Within r²SCAN+rVV10, a W atom (in Cl4W; bonded to 4 Cl, and to 4 Co of the surface) of the adsorbed product of the step WCl5 → WCl4* + Cl* on adsorbate-free Co(0001) (θ = 1.19 nm⁻²) (remark: the program warned about the relaxation's electronic state; the product may have lower forms) is found to have a minimum W–Cl bond length of 2.29 Å, a longest W–Cl bond length of 2.42 Å, a closest W–Co contact distance to the surface of 2.26 Å, a longest adsorbate–surface W–Co bond of 3.01 Å and a height z (z = 0 at the top heavy atom of the adsorbate-free surface) of 2.1 Å.

Within r²SCAN+rVV10, a W atom (bonded to 6 Cl, and to Rh of the surface) of intact adsorbed WCl6 on adsorbate-free Rh(111) (θ = 1.01 nm⁻²) (remark: at best metastable, as a reacted form is lower) is found to have a minimum W–Cl bond length of 2.34 Å, a longest W–Cl bond length of 2.57 Å, a length of the W-Rh bond to the substrate of 2.55 Å and a height z (z = 0 at the top heavy atom of the adsorbate-free surface) of 2.8 Å.